Pb3BiO6 (R-3, No. 148); r2SCAN meta-GGA; ρ 9.646 g/cm3; average nearest-neighbour interatomic distance 2.275 Å; unit-cell edge length a 6.072 Å; lattice parameter c 14.99 Å; average Pb-site bond length (6 nearest neighbors) 2.469 Å
Be4ZnTe5 (I-4m2, No. 119); r2SCAN meta-GGA; ρ 5.153 g/cm3; average nearest-neighbour interatomic distance 2.477 Å; unit-cell edge length a 4.063 Å; lattice parameter c 28.86 Å; average Zn-site bond length (4 nearest neighbors) 2.607 Å
PbZn4S2Te3 (Cm, No. 8); HSE06 hybrid DFT; ρ 5.492 g/cm3; average nearest-neighbour interatomic distance 2.486 Å; unit-cell edge length a 14.18 Å; length of lattice vector b 4.293 Å; lattice parameter c 10.11 Å; interaxial angle β in the conventional cell 115.9 °
CsCd4Bi3 (P4/mmm, No. 123); r2SCAN meta-GGA; ρ 7.320 g/cm3; average nearest-neighbour interatomic distance 3.121 Å; unit-cell edge length a 4.853 Å; average Cs-site bond length (20 nearest neighbors) 4.438 Å
Mg3Y3PtCoAl (P-6, No. 174); DFT (PBEsol); ρ 5.426 g/cm3; average nearest-neighbour interatomic distance 2.784 Å; unit-cell edge length a 7.564 Å; lattice parameter c 3.833 Å; average Co-site bond length (6 nearest neighbors) 2.640 Å
molysite (FeCl3); r²SCAN+rVV10 (remark: not the ground state); ρ 2.965 g/cm3; average nearest-neighbour interatomic distance 2.379 Å; unit-cell edge length a 6.033 Å; lattice parameter c 17.29 Å; average Fe-site bond length (6 nearest neighbors) 2.379 Å [measured: density = 2.9 g/cm³ (molysite, measured specific gravity), a = 6.06 Å (FeCl3 type)]
LaFeS3 (Pnma, No. 62); DFT (PBEsol); ρ 5.192 g/cm3; average nearest-neighbour interatomic distance 2.434 Å; unit-cell edge length a 6.787 Å; length of lattice vector b 9.108 Å; lattice parameter c 6.021 Å; average S-site bond length (2 nearest neighbors) 2.345 Å
Li3AsO4 (P-43n), +3% biaxial strain in the (001) plane; HSE06 hybrid DFT; ρ 3.095 g/cm3; average nearest-neighbour interatomic distance 1.832 Å; min. As–1NN distance 1.700 Å; longest As–X distance (X = first-shell neighbor) 1.700 Å; strain component in the direction normal to (001) -1.455 % [measured: unstrained Li3AsO4 (orthorhombic, Pnma): density = 3.07 g/cm³]
K2RuCl6 (P-3m1, No. 164); r2SCAN meta-GGA; ρ 2.782 g/cm3; average nearest-neighbour interatomic distance 2.557 Å; unit-cell edge length a 6.800 Å; lattice parameter c 5.844 Å; average first-shell bond length around the Cl site 2.334 Å [measured: K2RuCl6 (Fm-3m): density = 2.782 g/cm³]
Cd2Sn2S3Te (Cm, No. 8); DFT (PBEsol); ρ 6.048 g/cm3; average nearest-neighbour interatomic distance 2.719 Å; unit-cell edge length a 13.30 Å; length of lattice vector b 4.070 Å; lattice parameter c 7.069 Å; interaxial angle β in the conventional cell 100.1 °
Cu6Si (R-3m); r2SCAN meta-GGA; ρ 8.390 g/cm3; average nearest-neighbour interatomic distance 2.439 Å; unit-cell edge length a 4.030 Å; lattice parameter c 17.28 Å; average Si-site bond length (14 nearest neighbors) 2.629 Å
K2LiRhF6 (Fm-3m, No. 225); HSE06 hybrid DFT; ρ 3.798 g/cm3; average nearest-neighbour interatomic distance 2.163 Å; unit-cell edge length a 8.084 Å; average K-site bond length (12 nearest neighbors) 2.858 Å
Ga2CuGeO5 (P3m1); r²SCAN+rVV10; ρ 6.139 g/cm3; average nearest-neighbour interatomic distance 2.027 Å; unit-cell edge length a 3.038 Å; lattice parameter c 12.04 Å; average Ga-site bond length (3 nearest neighbors) 1.890 Å
SrCaZr2O6 (P4/mmm, No. 123); r2SCAN meta-GGA; ρ 4.778 g/cm3; average nearest-neighbour interatomic distance 2.237 Å; unit-cell edge length a 5.845 Å; lattice parameter c 4.132 Å; average Zr-site bond length (6 nearest neighbors) 2.066 Å
SnTiSe3Te (Cm, No. 8); r²SCAN+rVV10; ρ 5.580 g/cm3; average nearest-neighbour interatomic distance 2.626 Å; unit-cell edge length a 14.41 Å; length of lattice vector b 3.686 Å; lattice parameter c 6.716 Å; interaxial angle β in the conventional cell 117.6 °
Sc2GeTe (P3m1, No. 156), P3m1 site ordering, fraction of unlike pairs = 38%; r2SCAN meta-GGA; ρ 5.044 g/cm3; average nearest-neighbour interatomic distance 2.825 Å; unit-cell edge length a 4.004 Å; lattice parameter c 27.53 Å
SrLa2Ag3Au3 (P-62m, No. 189); r2SCAN meta-GGA; ρ 9.487 g/cm3; average nearest-neighbour interatomic distance 2.929 Å; unit-cell edge length a 8.242 Å; lattice parameter c 3.808 Å; average Au-site bond length (3 nearest neighbors) 2.748 Å
La4Li4SiGe3 (C2, No. 5); DFT (PBEsol); ρ 5.003 g/cm3; average nearest-neighbour interatomic distance 2.682 Å; unit-cell edge length a 6.245 Å; length of lattice vector b 14.12 Å; lattice parameter c 6.244 Å; interaxial angle β in the conventional cell 90.02 °
Sn5Se6 (R-3m); r²SCAN+rVV10; ρ 6.061 g/cm3; average nearest-neighbour interatomic distance 2.836 Å; unit-cell edge length a 4.107 Å; lattice parameter c 60.04 Å; average first-shell bond length around the Se site 2.941 Å
Ti4FeAl5 (P4/mmm, No. 123); DFT (PBEsol); ρ 4.253 g/cm3; average nearest-neighbour interatomic distance 2.698 Å; unit-cell edge length a 2.817 Å; lattice parameter c 18.81 Å; average first-shell bond length around the Ti site 2.890 Å
chalcopyrite CdSiAs2; r2SCAN meta-GGA; ρ 5.033 g/cm3; average nearest-neighbour interatomic distance 2.436 Å; unit-cell edge length a 5.918 Å; lattice parameter c 10.94 Å; average Si-site bond length (4 nearest neighbors) 2.366 Å [measured: density = 5.12 g/cm³ (chalcopyrite, X-ray density, X-ray diffraction), a = 5.884, c = 10.882 Å (chalcopyrite, 298 K)]
CsRb3P2Br10 (Pmm2, No. 25); r2SCAN meta-GGA; ρ 3.532 g/cm3; average nearest-neighbour interatomic distance 2.777 Å; unit-cell edge length a 7.857 Å; length of lattice vector b 7.889 Å; lattice parameter c 9.483 Å; average first-shell bond length around the Br site 2.529 Å
Pd2PtNi9 (P4/mmm, No. 123); DFT (PBEsol); ρ 11.19 g/cm3; average nearest-neighbour interatomic distance 2.537 Å; unit-cell edge length a 3.590 Å; lattice parameter c 10.78 Å; average Pd-site bond length (12 nearest neighbors) 2.539 Å
Zr4RhPdP2 (Pm, No. 6); DFT (PBEsol); ρ 7.524 g/cm3; average nearest-neighbour interatomic distance 2.579 Å; unit-cell edge length a 5.335 Å; length of lattice vector b 3.745 Å; lattice parameter c 7.498 Å; interaxial angle β in the conventional cell 110.4 °